Within vdW-DF3-opt1, ZrNi2Si2 [I4/mmm] is found to have a D(E) averaged from about 0.4 eV below to about 0.4 eV above EF of 0.609 states/eV per atom.